Calculated properties

| Crystal | System | Theory | Remark | Result |
|---|---|---|---|---|
| reaction SO2Cl2(g) + e⁻ → SOCl2⁺(g) + O(g) + 2e⁻ | - | PBE0-D3(BJ)//ωB97X-D3(BJ) | not checked against measurements | thermochemical threshold at 0 K 14.57 eV |
| amorphous In-Ga-Zn oxide (In:Ga:Zn = 4:2:3) | O atom (bonded to 1 Ga and 1 Zn; to 1 Ga and 2 Zn without the defect; 3.37 Å from the defect) at an O vacancy (charge 0; the missing O was bonded to 2 In and 2 Zn; nearest metals In at 2.1 Å, Zn at 2.1 Å, Zn at 2.6 Å, In at 3.2 Å and In at 3.5 Å) | r²SCAN | not checked against measurements; a learned potential made the glass; it may ionize in a larger cell; includes a lasting rearrangement of the glass; with the core hole its sign may differ | O 1s BE shift (initial state only) vs. mean O BE of the defect-free film -1.09 eV; change in the atom's initial-state O 1s binding energy on introducing the defect -0.70 eV |
| N dangling bond (backed by three Ga) with O in place of the N near the interface of Si3N4 on the polar faces of GaN | 1.0 Å from the Si3N4/N-face GaN(000-1) interface (interface 2), on the GaN side | HSE06 | one site in one model; shallow levels aren't counted | sole stable charge state within the GaN band gap 0.00 e |
| CH3N(CH2)CH2CH2N(CH3)CH3* → CH3N(CH)CH2CH2N(CH3)CH3* + H* on Al/Ni-terminated NiAl(110) | - | harmonic transition-state theory on RPBE//rev-vdW-DF2 | - | log10 k_f(200 °C) in s⁻¹ 5.1; log10 k_f(300 °C) in s⁻¹ 6.5; log10 k_f(400 °C) in s⁻¹ 7.5; base-10 logarithm of the per-site reverse rate constant in s⁻¹ at 300 °C and unit coverages 8.4 |
| atomic O adsorbed on Ru(0001) precovered with 13.8 O per nm² | 1.02 nm² cell | rev-vdW-DF2 | - | adsorbate net charge from Bader charge analysis -0.73 e; Δφ on adsorption -0.03 eV; upper end of the adsorbate's harmonic vibrational spectrum 553 cm⁻¹ |
| C-doped Rh(111)/bilayer graphene coincidence interface | 1 solute per 0.81 nm², 13:16 surface-cell coincidence, twist 13.9°, graphene strain -1.6% and -1.6% | r²SCAN+rVV10 | the same calculation in r2SCAN missed its lab check; an idealized interface, with no sites tried inside the graphene; the host has moments that may be an artifact; may not be fully relaxed | Rice-Wang strengthening potency per solute atom for solute remaining on graphene after fracture (negative for an embrittler) 5.87 eV; change in the work of separation per area (solute on the graphene fracture surface) 1.16 J/m² |
| InGaZnO4 (amorphous, low density, 5.24 g/cm³) | Ga atom (with a share of the trapped electrons; neighbours O at 1.86, 1.87 and 1.91 Å; nearest metal In at 2.64 Å; 2.85 Å from the defect) at interstitial H (charge -1; as a hydroxyl; nearest metals Zn at 2.7 Å, In at 2.8 Å, Ga at 2.8 Å, In at 3.0 Å and Zn at 3.1 Å) | r²SCAN | not checked against measurements; a learned potential made the glass; metals trap two of the electrons, and in HSE06 such forms are almost never as stable as charge +1; includes a lasting rearrangement of the glass; without the cell's charged background, about 0.2 eV higher per unit of positive charge; with the core hole its sign may differ | Ga 1s BE shift (initial state only) vs. mean Ga BE of the defect-free film -0.03 eV; change in the atom's initial-state Ga 1s binding energy on introducing the defect 0.00 eV |
| amorphous In-Zn-O with In:Zn = 1:3 | In atom (bonded to 5 O at 2.03 to 2.35 Å), quenched structure 4, no defects | HSE06 on r²SCAN geometries | such values missed their lab check, which had only other elements; a learned potential made the glass | ¹¹⁵In C_Q 300 MHz |
| the aqueous oxidation of the Si-Si bond of SiH(SiH3)2-SiH3 (a cluster model of silicon) by HOCl | 3 further explicit waters, etchant at 1 mol/L, one-step oxidation | ωB97M-V/C-PCM//B3LYP-D4 | this method missed its lab check; the change with temperature is unreliable | log₁₀(k_TST/s⁻¹) per bond (80 °C, [etchant] = 1 M) -6.4 |
| a-In–Ga–Zn–O with cation ratio In:Ga:Zn = 1:1:2 | O atom (bonded to 1 In and 2 Zn; 2.59 Å from the defect) at interstitial H (charge -1; as H on metal; nearest metals Zn at 1.7 Å, Zn at 1.9 Å, In at 2.2 Å, Zn at 2.7 Å and Ga at 3.5 Å) | r²SCAN | not checked against measurements; a learned potential made the glass; usually not the lowest form at this charge; without the cell's charged background, about 0.2 eV higher per unit of positive charge; with the core hole its sign may differ | O 1s BE shift (initial state only) vs. mean O BE of the defect-free film -0.89 eV; change in the atom's initial-state O 1s binding energy on introducing the defect -0.42 eV |
| gaseous HfCl3(OPh) | name: trichloro(phenoxo)hafnium | ωB97M-V//ωB97X-D3(BJ) | - | weight of Hf-centered 5d orbitals in the relaxed anion's excess-electron orbital 60 %; weight of Hf-centered 6s orbitals in the relaxed anion's excess-electron orbital 24 %; weight of Cl-centered 3p orbitals in the relaxed anion's excess-electron orbital 7 %; share of the attached electron's orbital in the relaxed anion not accounted for by the isolated atoms' occupied shells 8 %; √⟨r²⟩ of the excess-electron orbital at the anion's equilibrium structure 1.8 Å |
| yttrium atom replacing molybdenum in a free-standing 2H-MoS2 monolayer | - | HSE06 | such values missed their lab check | (+/0) charge transition level above the VBM -0.03 eV; donor ionization energy (+/0) 2.25 eV; vacuum-aligned ε(+1/0) -6.41 eV; acceptor ionization energy (0/-) 1.01 eV; (0/-) charge transition level below the CBM 1.21 eV; vacuum-aligned ε(0/-1) -5.36 eV |